DFT results

When rhombohedral Bi2AsS (#166) is calculated with r2SCAN+rVV10, the heat of formation is -0.08 eV per atom.